DFT results

Formula, System, Functional, Remark, Result
"In-Ga-Zn oxide (amorphous, 4:1:1 metal atomic ratio)", "O atom (neighbours In at 2.12 Å (which has 6 O), In at 2.15 Å (4 O), In at 2.22 Å (6 O), In at 2.33 Å (5 O); 2.38 Å from the defect) at an O vacancy (charge 0; the missing O was bonded to 4 In; nearest metals In at 1.6 Å, In at 1.9 Å, In at 2.0 Å, In at 2.7 Å and In at 3.6 Å)", LAK with a full core hole on r2SCAN geometries, such values missed their lab check; a learned potential made the glass, O K-edge absorption onset shift relative to the same atom without the defect -0.64 eV; change in oxygen K-edge X-ray absorption centroid energy from that of the same atom without the defect -0.35 eV
"In-Ga-Zn oxide (amorphous, 1:2:1 metal atomic ratio)", "O atom (neighbours Ga at 1.80 Å (which has 4 O), Ga at 1.97 Å (5 O), Zn at 2.03 Å (4 O), Zn at 2.49 Å (5 O); 2.17 Å from the defect) at an O vacancy (charge +2; the missing O was bonded to 2 Ga and 2 Zn; nearest metals Ga at 2.1 Å, Zn at 2.2 Å, Zn at 2.5 Å, Ga at 2.6 Å and Ga at 3.4 Å)", LAK with a full core hole on r2SCAN geometries, such values missed their lab check; a learned potential made the glass, O K-edge absorption onset shift relative to the same atom without the defect -0.55 eV; change in oxygen K-edge X-ray absorption centroid energy from that of the same atom without the defect -0.65 eV
amorphous form of InGaZnO4, "O atom (neighbours Ga at 1.85 Å (which has 4 O), Zn at 1.99 Å (4 O), Zn at 2.00 Å (4 O), In at 2.44 Å (5 O); 1.94 Å from the defect) at an O vacancy (charge +2; the missing O was bonded to 1 In and 2 Zn; nearest metals Zn at 2.0 Å, In at 2.2 Å, Zn at 2.4 Å, Ga at 2.7 Å and Ga at 2.7 Å)", r2SCAN with half a core hole, such values missed their lab check; a learned potential made the glass, O K-edge absorption onset shift relative to the same atom without the defect -0.22 eV; change in oxygen K-edge X-ray absorption centroid energy from that of the same atom without the defect -0.05 eV
a-GaZnO (Ga:Zn = 1:5), "O atom (neighbours Ga at 1.85 Å (which has 4 O), Zn at 1.93 Å (4 O), Zn at 1.96 Å (4 O); 3.1 Å from the defect) at an O vacancy (charge 0; the missing O was bonded to 4 Zn; nearest metals Zn at 1.6 Å, Zn at 1.7 Å, Zn at 1.9 Å, Zn at 2.4 Å and Zn at 3.1 Å)", r2SCAN with a full core hole, such values missed their lab check; a learned potential made the glass, O K-edge absorption onset shift relative to the same atom without the defect -0.20 eV; change in oxygen K-edge X-ray absorption centroid energy from that of the same atom without the defect 0.23 eV
"In-Ga-Zn oxide (amorphous, 4:2:3 metal atomic ratio)", "O atom (of a hydroxyl; neighbours Zn at 1.97 Å (which has 4 O), In at 2.11 Å (5 O); H at 0.967 Å; 0.97 Å from the defect) at interstitial H (charge +1; as a hydroxyl; nearest metals Zn at 2.5 Å, In at 2.6 Å, Ga at 2.6 Å, In at 3.3 Å and Ga at 3.4 Å)", LAK with a full core hole on r2SCAN geometries, such values missed their lab check; a learned potential made the glass; includes a lasting rearrangement of the glass, O K-edge absorption onset shift relative to the same atom without the defect 1.32 eV; change in oxygen K-edge X-ray absorption centroid energy from that of the same atom without the defect 0.72 eV
a-InZnO (In:Zn = 2:1), O atom (of those within 4 Å) whose 1s level changes most at an O vacancy (charge 0), r2SCAN with half a core hole, such values missed their lab check; a learned potential made the glass; some sites may ionize in a larger cell; some sites aren't minima in HSE06; some sites include a lasting rearrangement of the glass, "mean change in the O K-edge absorption threshold of each atom on introducing the defect, over the 7 O atoms bonded to 3 In -0.60 eV; E_onset(defect) − E_onset(defect-free) for the O K edge of the same atom, averaged over the 6 sites bound to 3 In and 1 Zn -0.18 eV; mean change in the O K-edge absorption threshold of each atom on introducing the defect, over the 5 O atoms bonded to 4 In -0.54 eV; change in centroid energy of an atom's O K-edge absorption on introducing the defect, average of 23 sites -0.20 eV; change in centroid energy of an atom's O K-edge absorption on introducing the defect, lowest of 23 sites -0.62 eV; first-moment (centroid) shift ΔE of the O K-edge absorption versus the same atom in the defect-free host, highest of 23 sites 0.08 eV"
a-GaZnO (Ga:Zn = 5:1), "O atom (neighbours Ga at 1.80 Å (which has 4 O), Ga at 1.82 Å (5 O), Zn at 2.09 Å (5 O); 3.04 Å from the defect) at an O vacancy (charge +2; the missing O was bonded to 3 Ga; nearest metals Ga at 2.6 Å, Ga at 2.7 Å, Ga at 2.8 Å, Ga at 3.0 Å and Ga at 3.4 Å)", r2SCAN with half a core hole, such values missed their lab check; a learned potential made the glass, O K-edge absorption onset shift relative to the same atom without the defect -0.27 eV; change in oxygen K-edge X-ray absorption centroid energy from that of the same atom without the defect 0.32 eV
amorphous In-Zn oxide (In:Zn = 1:5), "O atom (neighbours Zn at 1.89 Å (which has 4 O), Zn at 1.95 Å (4 O), Zn at 1.98 Å (4 O), Zn at 2.05 Å (4 O); 3.9 Å from the defect) at an O vacancy (charge +2; the missing O was bonded to 2 In and 2 Zn; nearest metals In at 2.2 Å, Zn at 2.2 Å, In at 2.4 Å, Zn at 2.5 Å and Zn at 3.2 Å)", r2SCAN with half a core hole, such values missed their lab check; a learned potential made the glass; the structure isn't a minimum in HSE06, O K-edge absorption onset shift relative to the same atom without the defect 0.30 eV; change in oxygen K-edge X-ray absorption centroid energy from that of the same atom without the defect 0.02 eV
a-GaZnO (Ga:Zn = 1:1), "O atom (neighbours Ga at 1.89 Å (which has 4 O), Ga at 1.94 Å (5 O), Zn at 1.99 Å (3 O), Zn at 2.18 Å (4 O); 2.5 Å from the defect) at an O vacancy (charge 0; the missing O was bonded to 1 Ga and 3 Zn; nearest metals Zn at 1.5 Å, Ga at 1.7 Å, Zn at 1.8 Å, Zn at 2.5 Å and Ga at 3.3 Å)", LAK with a full core hole on r2SCAN geometries, such values missed their lab check; a learned potential made the glass, O K-edge absorption onset shift relative to the same atom without the defect -0.04 eV; change in oxygen K-edge X-ray absorption centroid energy from that of the same atom without the defect 0.00 eV
a-GaZnO (Ga:Zn = 2:1), "O atom (of a hydroxyl; neighbours Ga at 1.94 Å (which has 5 O), Ga at 2.01 Å (5 O); H at 0.983 Å; 0.98 Å from the defect) at interstitial H (charge +1; as a hydroxyl; nearest metals Ga at 2.4 Å, Ga at 2.5 Å, Zn at 2.8 Å, Zn at 2.9 Å and Zn at 3.3 Å)", LAK with a full core hole on r2SCAN geometries, such values missed their lab check; a learned potential made the glass; includes a lasting rearrangement of the glass, O K-edge absorption onset shift relative to the same atom without the defect 2.11 eV; change in oxygen K-edge X-ray absorption centroid energy from that of the same atom without the defect 0.93 eV
"In-Ga-Zn oxide (amorphous, 3:1:1 metal atomic ratio)", "O atom (neighbours Ga at 1.84 Å (which has 4 O), Ga at 1.86 Å (4 O), In at 2.13 Å (5 O); 2.41 Å from the defect) at an O vacancy (charge +2; the missing O was bonded to 2 In and 1 Ga; nearest metals Ga at 2.1 Å, In at 2.2 Å, In at 2.3 Å, In at 3.1 Å and Zn at 3.4 Å)", r2SCAN with half a core hole, such values missed their lab check; a learned potential made the glass, O K-edge absorption onset shift relative to the same atom without the defect 0.34 eV; change in oxygen K-edge X-ray absorption centroid energy from that of the same atom without the defect -0.01 eV
"In-Ga-Zn oxide (amorphous, 3:2:1 metal atomic ratio)", "O atom (of a hydroxyl; neighbours Ga at 1.90 Å (which has 4 O), Zn at 2.00 Å (5 O); H at 1.000 Å; 1.0 Å from the defect) at interstitial H (charge +1; as a hydroxyl; nearest metals Ga at 2.2 Å, Ga at 2.4 Å, Zn at 2.5 Å, In at 3.0 Å and In at 3.0 Å)", r2SCAN with half a core hole, such values missed their lab check; a learned potential made the glass, O K-edge absorption onset shift relative to the same atom without the defect 1.97 eV; change in oxygen K-edge X-ray absorption centroid energy from that of the same atom without the defect 1.58 eV
a-InZnO (In:Zn = 5:1), "O atom (neighbours Zn at 2.04 Å (which has 4 O), In at 2.07 Å (5 O), In at 2.16 Å (6 O), In at 2.52 Å (6 O); 2.38 Å from the defect) at an O vacancy (charge +2; the missing O was bonded to 4 In; nearest metals In at 2.4 Å, In at 2.4 Å, In at 2.5 Å, In at 2.6 Å and Zn at 3.7 Å)", r2SCAN with a full core hole, such values missed their lab check; a learned potential made the glass, O K-edge absorption onset shift relative to the same atom without the defect -0.53 eV; change in oxygen K-edge X-ray absorption centroid energy from that of the same atom without the defect -0.18 eV
a-InGaO (In:Ga = 2:1), "O atom (neighbours Ga at 1.81 Å (which has 4 O), Ga at 1.90 Å (4 O), In at 2.13 Å (6 O); 3.4 Å from the defect) at an O vacancy (charge 0; the missing O was bonded to 1 In and 2 Ga; nearest metals In at 1.5 Å, Ga at 1.9 Å, In at 3.2 Å, Ga at 3.2 Å and Ga at 3.4 Å)", r2SCAN with a full core hole, such values missed their lab check; a learned potential made the glass; includes a lasting rearrangement of the glass, O K-edge absorption onset shift relative to the same atom without the defect 0.51 eV; change in oxygen K-edge X-ray absorption centroid energy from that of the same atom without the defect -0.09 eV
"In-Ga-Zn oxide (amorphous, 2:3:1 metal atomic ratio)", "O atom (neighbours Ga at 1.89 Å (which has 4 O), Ga at 1.97 Å (4 O), In at 2.20 Å (5 O); 1.97 Å from the defect) at an O vacancy (charge +2; the missing O was bonded to 1 In and 2 Ga; nearest metals Ga at 2.0 Å, In at 2.0 Å, Ga at 3.0 Å, Ga at 3.1 Å and Ga at 3.5 Å)", LAK with a full core hole on r2SCAN geometries, such values missed their lab check; a learned potential made the glass, O K-edge absorption onset shift relative to the same atom without the defect -0.38 eV; change in oxygen K-edge X-ray absorption centroid energy from that of the same atom without the defect -0.22 eV
a-InZnO (In:Zn = 1:1), "O atom (neighbours Zn at 1.95 Å (which has 4 O), In at 2.07 Å (5 O), In at 2.14 Å (6 O), In at 2.25 Å (5 O); 2.55 Å from the defect) at an O vacancy (charge 0; the missing O was bonded to 3 In and 1 Zn; nearest metals Zn at 1.6 Å, In at 2.0 Å, In at 2.0 Å, In at 2.9 Å and In at 3.1 Å)", LAK with a full core hole on r2SCAN geometries, such values missed their lab check; a learned potential made the glass, O K-edge absorption onset shift relative to the same atom without the defect -0.35 eV; change in oxygen K-edge X-ray absorption centroid energy from that of the same atom without the defect 0.03 eV